Computed values

formula & system & method & remark & E$_{sol}$(TS) of the lowest-barrier hop, ref. bulk Sn [eV] \\
\hline
Sn atom inserted into amorphous Ta$_{2}$N & seeded in the largest open-volume sites and relaxed, site-averaged & PBEsol on r²SCAN geometries & the same calculation in r2SCAN missed its lab check; a learned potential made the glass; an estimate, as the glass settled further at some sites; single hops understate the barrier to diffusion & 3.13 \\